Crystal & Symmetry & Functional & Mixing energy relative to Fe$_{4}$Ni and W$_{4}$Ni in the Fmmm structure [meV/atom] \\
\hline
FeW$_{7}$Ni$_{2}$ & Amm2 & PET-OMat-S (machine-learned potential) & 65.19 \\